First-principles data

Formula, Space group, System, Method, Calculated minimum vertical band gap [eV]
half-Heusler ScNiSb, F-43m, +1.2% uniaxial strain along [001], HSE06, 1.637